formula & symmetry & case & functional & remark & result \\
\hline
CsPbI2Cl & No. 31 & - & PET-MAD-S 1.6 (machine-learned potential) & - & formation energy -1.5 eV/atom \\
TaMo3Ge7Si & No. 6 & substitutional Mn on the Mo site (next to 9 Ge), substitution level 1/6 & HSE & doubtful: the cell isn't fully relaxed & substitution energy 2.6 eV \\
Al8C3N4 & No. 166 & substitutional H on the N site (site 2 of 2), substitution level 1/12 & r²SCAN & - & density of states within about 0.4 eV of the Fermi level 0.089 states/eV per atom \\
Ga5Al3P8 (gallium aluminum phosphide) & No. 6 & - & LMBJ & - & calculated widest gap near the Fermi level 2.345 eV; calculated gap between filled and empty levels 2.345 eV \\
HfZrMoRh & P4mm & - & r²SCAN & - & lattice constant a 3.290 Å; lattice constant c 6.595 Å \\
Mo4S6TeSe & No. 1 & - & r2SCAN+D3(BJ) & - & calculated band gap 0.9 eV \\
ThIrSi3 (thorium iridium silicide) & No. 107 & at a (001) biaxial strain of -2%, indices referred to the ordered structure's axes & GGA-PBEsol & - & density of states within about 0.4 eV of the Fermi level 0.398 states/eV per atom \\
YSeO3F & No. 11 & (010) surface, 3.5-Å-thick slab & HSE & - & electron affinity 2.2 eV \\
orthorhombic copper zinc silicon selenide & - & substitutional Ga on the Zn site, substitution level 1/4 & r²SCAN & - & lattice constant a 7.876 Å; lattice constant b 6.738 Å; lattice constant c 6.448 Å; mean distance from the doped site to its 4 nearest neighbours 2.581 Å; change in volume per atom 1.220 % \\
MoIr5 & Amm2 & - & r²SCAN & - & volume 14 Å³/atom \\
Sc4Pd2AgIn & C2/m & - & r²SCAN & - & volume 20 Å³/atom \\
intermetallic Co5Pt2 & No. 12 & (001) surface, 11.4-Å-thick slab & r²SCAN & - & mean distance to the nearest neighbour 2.467 Å; distance between the film's outermost nuclei 10.14 Å; shortest distance between two atoms 2.361 Å \\
zirconium diselenide & No. 186 & 2D sheet, 1 layer thick & rev-vdW-DF2 & - & hole mass (harmonic mean over directions) 0.173 m_e \\
Ni5Zn2As (nickel zinc arsenide) & No. 139 & (100) surface, 7.2-Å-thick slab & HSE & doubtful: it includes the strain energy of another functional's geometry & surface energy 1.6 J/m2 \\
Hf2Cu2Ga & P4/mbm & - & MACE-MPA-0 (machine-learned potential) & without LO-TO splitting & highest zone-center phonon frequency 233 cm-1 \\
CaThI6 (calcium thorium iodide) & No. 148 & neutral Ca on the Th site, 32 atoms per supercell & r²SCAN & - & calculated widest gap near the Fermi level 3.083 eV; calculated gap between filled and empty levels 0.000 eV \\